DFT results

We ran HSE06 on r²SCAN+rVV10 geometries on the polar Pca2₁ phase of Hf$_{0.5}$Zr$_{0.5}$O$_2$ with 3.12 cat.% Y and H on 1.56% of anion sites (σ = 0, Zr$_{16}$Hf$_{15}$YO$_{63}$H SQS (one configuration), homogeneous P reversal through P4_2/nmc) (remark: not checked against measurements) and found that its ΔE$_{sw}$ (switching barrier) is 55.6 meV per formula unit.
When wurtzite-type GaN with zinc substituted on 8.33% and titanium on 8.33% of the cation sites ((0001) film, +2% biaxial strain, one Ga$_{40}$Zn$_4$Ti$_4$N$_{48}$ SQS, lowest-barrier unconstrained switching path found, 48 f.u.) is calculated with DFT-PBEsol (remark: not checked against measurements), the ΔE$_{sw}$ (switching barrier) is 88.7 meV per formula unit.
We ran DFT-PBEsol on wurtzite Zn$_{0.67}$Mg$_{0.33}$O:Zr with 4.17% cation-site substitution and 4.17% of cation sites vacant for charge compensation (no applied stress, one quasirandom Zn$_{28}$Mg$_{16}$Zr$_2$O$_{48}$ supercell, lowest-energy route found for polarity inversion of 48 f.u., path unconstrained) (remark: not checked against measurements) and found that its ΔE$_{sw}$ (switching barrier) is 20.0 meV per formula unit.
We ran DFT (r2SCAN) on polar orthorhombic (Pca21) HfO2 with La on 12.5% of the cation sites and compensating vacancies on 3.12% of the O sites, with the dopants filling adjacent cation planes in turn, normal to the polar phase's a axis (stress-free, Hf28La4O62 cell, uniform polarization reversal with oxygen crossing the cation planes, through Pbcm) (remark: not checked against measurements; includes an atom's hop to another site) and found that its ΔE$_{sw}$ (switching barrier) is 180.7 meV per formula unit, its energy difference between the reversed and initial states at fixed dopant positions is 0.0 meV per formula unit and its ½ΔP on switching, c-axis component is 62.6 μC/cm2.
When Hf$_{0.5}$Zr$_{0.5}$O$_2$:(Sr,Ta) in the polar Pca2₁ phase, on 3.12% and 6.25% of cation sites respectively (σ = 0, Zr$_{15}$Hf$_{14}$Ta$_2$SrO$_{64}$ SQS (one configuration), homogeneous P reversal through P4_2/nmc) is calculated with DFT (LDA) (remark: not checked against measurements), the ΔE$_{sw}$ (switching barrier) is 48.2 meV per formula unit, the energy difference between the reversed and initial states at fixed dopant positions is -5.8 meV per formula unit and the ½ΔP on switching, c-axis component is 56.8 μC/cm2.
When ZrO$_2$:(Mg,W) in the polar Pca2₁ phase, on 6.25% and 6.25% of cation sites respectively (cell relaxed to zero stress, single Zr$_{28}$Mg$_2$W$_2$O$_{64}$ SQS, all units switched together through Pbcm, oxygen penetrating the cation planes) is calculated with DFT (r2SCAN) (remark: not checked against measurements), the ΔE$_{sw}$ (switching barrier) is 128.1 meV per formula unit, the energy difference between the reversed and initial states at fixed dopant positions is 2.7 meV per formula unit and the ½ΔP on switching, c-axis component is 70.7 μC/cm2.
We ran r²SCAN+rVV10 on wurtzite-type GaN with calcium substituted on 12.5% and germanium on 12.5% of the cation sites (no applied stress, one quasirandom Ga$_{36}$Ca$_6$Ge$_6$N$_{48}$ supercell, lowest-energy route found for polarity inversion of 48 f.u., path unconstrained) (remark: not checked against measurements) and found that its ΔE$_{sw}$ (switching barrier) is 83.3 meV per formula unit.
When wurtzite-type GaN with strontium substituted on 4.17% and titanium on 4.17% of the cation sites (no applied stress, one quasirandom Ga$_{44}$Sr$_2$Ti$_2$N$_{48}$ supercell, lowest-energy route found for polarity inversion of 48 f.u., path unconstrained) is calculated with DFT-PBEsol (remark: not checked against measurements), the ΔE$_{sw}$ (switching barrier) is 97.5 meV per formula unit.